HISS run on WIrRh (P21/m), (010) surface, 10.8 Å film (remark: doubtful: it includes the strain energy of another functional's geometry) finished: surface energy = 3.03 J/m²
PET-MAD-S 1.6 (machine-learned potential) run on Au1 Ge1 La1 (No. 187), (11-20) surface, 4.4 Å thick layer finished: surface energy = 1.19 J/m²
r²SCAN run on Bi2 Rh2 Y1 (No. 59), (010) surface, 7.1 Å thick layer finished: surface energy = 0.84 J/m²
optPBE-vdW run on As2 In1 K2 Li1 (No. 64), (110) surface, 14.8 Å thick layer (remark: doubtful: it includes the strain energy of another functional's geometry) finished: surface energy = 0.55 J/m²
HSE03 run on Se4 Ti5 (No. 87), (110) surface, 6.8 Å thick layer (remark: doubtful: it includes the strain energy of another functional's geometry) finished: surface energy = 0.52 J/m²
WC run on As1 Cu1 Sr1 (No. 194), (11-20) surface, 8.4 Å thick layer (remark: doubtful: it includes the strain energy of another functional's geometry) finished: surface energy = 1.10 J/m²
EAM (force field) run on Mo1 Ti4 (No. 11), (010) surface, 8.7 Å thick layer (remark: doubtful) finished: surface energy = 1.47 J/m²
r²SCAN+SOC run on Mo1 Ta5 (No. 12), (100) surface, 14.7 Å thick layer (remark: doubtful: it includes the strain energy of another functional's geometry) finished: surface energy = 2.76 J/m²
r²SCAN run on Ir8 W1 (No. 139), (001) surface, 5.8 Å thick layer finished: surface energy = 3.45 J/m²
HSE06 run on BaRhIrSn2 (I-4m2), (100) surface, 6.7 Å film (remark: doubtful: it includes the strain energy of another functional's geometry) finished: surface energy = 1.06 J/m²
PBEsol run on Ta5WMo6 (Immm), (001) surface, 13.5 Å film finished: surface energy = 3.06 J/m²
r²SCAN+SOC run on NbAu2 (I4/mmm), (001) surface, 18.1 Å film finished: surface energy = 1.21 J/m²
r²SCAN+D3(BJ) run on Bi1 Ge2 Hf1 O8 (No. 119), (100) surface, 6.8 Å thick layer finished: surface energy = 0.96 J/m²
PET-OMat-S (machine-learned potential) run on Cu2 Ni1 Sn4 (No. 12), (001) surface, 10.3 Å thick layer finished: surface energy = 0.66 J/m²
PET-OMAD-S (machine-learned potential) run on Y2SbTe (P4/mmm), (110) surface, 9.2 Å film finished: surface energy = 0.53 J/m²
HSE12s+SOC run on Au1 Ru1 Ti2 (No. 123), (110) surface, 6.4 Å thick layer (remark: doubtful: it includes the strain energy of another functional's geometry) finished: surface energy = 1.87 J/m²
PET-OMat-S (machine-learned potential) run on Au6 Rh1 Zr2 (No. 12), (001) surface, 6.2 Å thick layer finished: surface energy = 1.41 J/m²
r²SCAN run on Ca3 Ga3 Pt1 Sn2 (No. 189), (10-10) surface, 6.2 Å thick layer finished: surface energy = 0.84 J/m²
HSE06 run on Bi1 Cs1 S1 Te1 (No. 160), (11-20) surface, 10.9 Å thick layer finished: surface energy = 0.22 J/m²
r²SCAN+rVV10 run on Cu1 K2 Se4 V1 (No. 70), (100) surface, 6.9 Å thick layer (remark: doubtful: it includes the strain energy of another functional's geometry) finished: surface energy = 0.87 J/m²
optB88-vdW run on P1 Pd6 Sb2 (No. 189), (10-10) surface, 6.0 Å thick layer (remark: doubtful: it includes the strain energy of another functional's geometry) finished: surface energy = 0.81 J/m²
LDA run on B1 Cr1 Zr1 (No. 129), (001) surface, 6.7 Å thick layer finished: surface energy = 1.98 J/m²
vdW-DF2 run on N1 O2 Zr6 (No. 58), (001) surface, 19.4 Å thick layer (remark: doubtful: it includes the strain energy of another functional's geometry) finished: surface energy = 1.53 J/m²
PBEsol run on C3 Ti3 V1 (No. 63), (001) surface, 4.3 Å thick layer finished: surface energy = 1.98 J/m²